1. AlCoCuTi [P4mm], +0.8% isotropic strain within the (001) plane: DFT-PBEsol length of lattice vector a 2.832 Å, length of lattice vector c 6.375 Å, ρ 6.410 g/cm^3, nearest-neighbor distance averaged over all atoms 2.504 Å, minimum first-shell distance around Co 2.486 Å, distance from Co to its farthest first-shell neighbor 2.513 Å
2. Mn2PtNi5 [Pmmm], -1% uniaxial strain along [100]: DFT-PBEsol length of lattice vector a 3.541 Å, cell parameter along the b axis 3.602 Å, length of lattice vector c 7.156 Å, ρ 10.89 g/cm^3, nearest-neighbor distance averaged over all atoms 2.481 Å, minimum first-shell distance around Pt 2.525 Å
3. HgN2Sn [R3m], ε_[11-20] = -1.2%, uniaxial: DFT-PBEsol length of lattice vector a 3.577 Å, length of lattice vector c 17.71 Å, ρ 8.898 g/cm^3, nearest-neighbor distance averaged over all atoms 2.102 Å, minimum first-shell distance around N 2.019 Å, distance from N to its farthest first-shell neighbor 2.363 Å
4. GeSc2Se2Te2 [R3m], at 3 GPa: PBE+D3(BJ) length of lattice vector a 3.656 Å, length of lattice vector c 44.24 Å, ρ 5.600 g/cm^3, nearest-neighbor distance averaged over all atoms 2.663 Å, minimum first-shell distance around Ge 2.565 Å, distance from Ge to its farthest first-shell neighbor 2.828 Å
5. Ge3Si [P-6m2], ε_[0001] = +1%, uniaxial: DFT-PBEsol length of lattice vector a 3.961 Å, length of lattice vector c 13.14 Å, ρ 4.576 g/cm^3, nearest-neighbor distance averaged over all atoms 2.423 Å, minimum first-shell distance around Si 2.385 Å, distance from Si to its farthest first-shell neighbor 2.425 Å
6. AlAs2Ga [P-4m2], -0.8% isotropic strain within the (001) plane: DFT-PBEsol length of lattice vector a 3.983 Å, length of lattice vector c 17.11 Å, ρ 4.526 g/cm^3, nearest-neighbor distance averaged over all atoms 2.449 Å, minimum first-shell distance around Ga 2.446 Å, distance from Ga to its farthest first-shell neighbor 2.449 Å
7. HfZr2TiO8 [Pmm2], at 12 GPa: DFT-PBEsol length of lattice vector a 3.495 Å, cell parameter along the b axis 4.923 Å, length of lattice vector c 6.933 Å, ρ 7.474 g/cm^3, nearest-neighbor distance averaged over all atoms 2.100 Å, minimum first-shell distance around O 2.060 Å
8. As2GaIn4Sb3 [I-4m2]: DFT-PBE length of lattice vector a 4.508 Å, length of lattice vector c 31.83 Å, ρ 5.361 g/cm^3, nearest-neighbor distance averaged over all atoms 2.738 Å
9. FePdAgIn [F-43m], at 4 GPa: DFT-PBEsol length of lattice vector a 6.278 Å, ρ 10.34 g/cm^3, nearest-neighbor distance averaged over all atoms 2.718 Å, minimum first-shell distance around Ag 2.718 Å, distance from Ag to its farthest first-shell neighbor 2.718 Å, ΔV/V_0 -2.670 %
10. HIV [P63/mmc], under 4 GPa: DFT-PBE length of lattice vector a 4.654 Å, length of lattice vector c 6.932 Å, ρ 4.569 g/cm^3, nearest-neighbor distance averaged over all atoms 2.051 Å, minimum first-shell distance around V 1.733 Å, distance from V to its farthest first-shell neighbor 1.733 Å
11. HfSSe [R3m], ε_[1-100] = -2.4%, uniaxial: r2SCAN+D3(BJ) length of lattice vector a 3.525 Å, length of lattice vector c 19.11 Å, ρ 6.902 g/cm^3, nearest-neighbor distance averaged over all atoms 2.576 Å, minimum first-shell distance around Hf 2.531 Å, distance from Hf to its farthest first-shell neighbor 2.681 Å
12. manganese sulfide [P63/mmc]: DFT-PBEsol (remark: doubtful) length of lattice vector a 3.335 Å, nearest-neighbor distance averaged over all atoms 2.399 Å, minimum first-shell distance around S 2.399 Å, distance from S to its farthest first-shell neighbor 2.399 Å